We ran HSE on a (101)-oriented slab of tantalum boride (Ta3B2) (thickness ≈ 9 Å, Nb substituted for the outermost Ta) and found that its electronic density of states near the Fermi level (within about 0.2 eV) is 0.321 states/eV per atom.
We ran r²SCAN+D3(BJ)-ATM on gold indium telluride (AuInTe2) (space group Pbcn) and found that its theoretical widest DOS gap near the Fermi level EF is 1.360 eV and its theoretical energy gap between occupied and unoccupied states is 1.360 eV.
When the (100) surface of Cu5Ge (space group C2/m) (11.4 Å film) is calculated with r²SCAN, the electronic density of states near the Fermi level (within about 0.2 eV) is 0.298 states/eV per atom.
We ran MS0 on the Mg-Hf-Zr-In compound Mg2Hf3ZrIn2 (space group Fmmm) (remark: doubtful: it includes the strain energy of another functional's geometry) and found that its ΔH_mix relative to MgZr2In (P4/mmm) and MgHf2In (P4/mmm) is -1.214 meV/atom.
When Pt-site vanadium in CaF2-type platinum dialuminide (1-in-8 replacement) is calculated with DFT-LDA (remark: doubtful: it includes the strain energy of another functional's geometry), the substitution energy is 5.03 eV.
When Mg-site Cr in alpha-magnesium nitride (1-in-24 replacement) is calculated with SCAN+rVV10, the total spin magnetic moment of the cell is 4 μB and the maximum spin magnetic moment on a single atom is 3.381 μB.
We ran r²SCAN on tungsten titanium molybdenum sulfide (WTiMo2S8) (space group P3m1) and found that its electronic density of states near the Fermi level (within about 0.4 eV) is 0.143 states/eV per atom.
We ran DFT-LDA on Co4SiGe3 (space group Cm) (remark: doubtful: it includes the strain energy of another functional's geometry) and found that its ΔH_mix relative to CoGe (C2/m) and CoSi (C2/m) is 17.20 meV/atom.